First-principles data

formula, space group, functional, lowest optical phonon at the zone centre (negative if imaginary) [cm⁻¹]
WPtCu, P-6m2, DFT-HSE06, 65.57
MgRh3B, Amm2, DFT-HSE06, 114.9